| crystal | case | theory | remark | initial-state ΔBE(O 1s) vs. the O mean in the defect-free film [eV] | O 1s binding energy shift without final-state effects, relative to the same atom in the absence of the defect [eV] |
|---|---|---|---|---|---|
| InGaZnO4 (amorphous, low density, 5.53 g/cm³) | O atom (bonded to 1 In, 1 Ga and 1 Zn; 3.42 Å from the defect) at an O vacancy (charge +2; the missing O was bonded to 2 In and 1 Ga; nearest metals In at 2.2 Å, Ga at 2.3 Å, In at 2.4 Å, In at 3.3 Å and Ga at 3.6 Å) | DFT-r2SCAN | not checked against measurements; a learned potential made the glass; without the cell's charged background, about 0.2 eV higher per unit of positive charge; with the core hole its sign may differ | 0.53 | 0.22 |